DFT results

Formula & Symmetry & System & Method & Remark & Result \\
\hline
pristine Mo(110) & - & reaction MoCl5 → MoCl5* (between the inhibitors) at a full inhibitor layer of butanal (bound by butanal → C4H7O* + ½ H2; 5.9 per nm²), less one molecule per cell,, in-plane cell area 1.54 nm², pressure of the gas 10 Pa & transition-state theory on rev-vdW-DF2//r²SCAN+rVV10 & not checked against measurements; each molecule is taken to wait as the bound ion; from a constrained structure, not a true saddle; other bonds change too; the adsorbed precursor is ionized, so this holds only at about one per cell; the inhibitors move aside, over an unknown barrier; the product can fall back, so it assumes a further step that takes 1 s; the top may be a constrained point on the way into the layer; with estimated vibrations & log10 of the net turnover frequency in s⁻¹ at 250 °C, neglecting competing reactions -3.7; log10 of the net turnover frequency in s⁻¹ at 400 °C, neglecting competing reactions -6.0; log10 of the net turnover frequency in s⁻¹ at 550 °C, neglecting competing reactions -7.5 \\
otherwise clean Si(001)-2×1 & - & band of the Ge-H stretch of GeH bonded to Ge and two Si (one mode per cell) at the reacting site before the step Cl* + H* → HCl(g) (at the two atoms of one dimer (Ge-Cl and Ge-H)), 2.4 nm² cell & rev-vdW-DF2 & not checked against measurements & out-of-plane IR intensity per cell 17 km/mol \\
single Zr-for-Cl substitution in a free-standing monolayer of beta-ZrNCl & - & - & r²SCAN+rVV10 & a shallow level, mostly set by the cell's size; depends on the cell's size; such values missed their lab check & E(+/0) - E$_{VBM}$ 1.85 eV; E$_{CBM}$ - E(+/0) 0.34 eV; ε(+1/0) − E$_{vac}$ -5.10 eV \\
V$_{2}$N & P-31m & vacancy-mediated migration of aluminum, substituting for V, as a complex with a vacant V site & HSE06 on r²SCAN geometries & not checked against measurements; a hybrid on so coarse a k-mesh is unreliable in a metal; activation energies built on it missed their lab check & barrier to migration parallel to the (001) plane 1.07 eV \\
thermal ALD of RhAl on Al/Rh-terminated RhAl(110) from Rh(acac)(CO)2, then AlI3, then H2 & - & doses: 10 Pa for 2 s then 100 Pa for 10 s then 100 Pa for 10 s, with 5 s purges, acac: acetylacetonate & a mean-field microkinetic model on optB88-vdW//rev-vdW-DF2 (worse than guessing on published processes) & this model missed its lab check; the model has no sink for the precursor's carbon, so any that stays limits growth; saturation is unsure, as dense layers rebuild the surface; self-limited growth, with solid Al2O3 favoured & net GPC (Al, 300 °C) 0.19 atoms/nm²; net GPC (Rh, 300 °C) 0.19 atoms/nm²; net GPC (Al, 400 °C) 1.6 atoms/nm²; net GPC (Rh, 400 °C) 1.6 atoms/nm² \\
rutile SnO$_{2}$ & - & germanium substitutional on tin (Ge$_\text{Sn}$), uncharged & DFT (r2SCAN) & - & Ge self-force constant along the softest principal axis 18.0 eV/Å²; middle eigenvalue of the on-site force-constant matrix of Ge 19.2 eV/Å²; largest eigenvalue of the on-site force-constant matrix of Ge 28.0 eV/Å² \\
otherwise H-covered Ge(001)-2×1, with its top layer of Si & - & band of the bend of SiH bonded to Cl and two Ge (the higher in wavenumber of 2 such; one mode per cell) at the reacting site before the step Cl* + H* → HCl(g) (with both atoms from the first of two neighbouring top atoms that aren't dimerised (SiH-Cl and SiH-H); each site atom also has an outer H), 2.6 nm² cell & DFT (PBEsol) & not checked against measurements; rough, from few k-points & absolute IR intensity A per cell (E ∥ surface, both directions summed) 8.6 km/mol \\
wurtzite Zn0.67Mg0.33O with uncompensated vacancies on 6.25% of the O sites & - & stress-free, one quasi-random Zn32Mg16O45 cell, lowest unconstrained path found for polarization reversal in 48 formula units & DFT (r2SCAN) & not checked against measurements & ferroelectric switching energy barrier 54.4 meV per formula unit \\